First-principles data

Task: estimate the DFT (PBEsol) result for a two-dimensional structure of SnGeSb₄Se₈ (remark: doubtful).
Answer: work function 5.45 eV

Q: What does DFT (PBE) give for a (112̄0)-oriented film of NbN (~9 Å thick, outermost Nb replaced by Ga)?
A: The work function is 4.51 eV.